Computed values

Crystal	Symmetry	Case	Method	Remark	Result
orthorhombic AuLaS₂	Pbcm, orthorhombic	neutral La vacancy (V_La), 32-atom cell, μ_i = μ_i(pure element)	vdW-DF-cx	doubtful: it includes the strain energy of another functional's geometry	E_form 8.6 eV
orthorhombic Ag₂Pd	Pnma, orthorhombic	neutral Ag vacancy (V_Ag) (site 1 of 2), simulation box of 36 atoms	r²SCAN+D3(BJ)	-	electronic density of states near the Fermi level (within about 0.4 eV) 0.335 states/eV per atom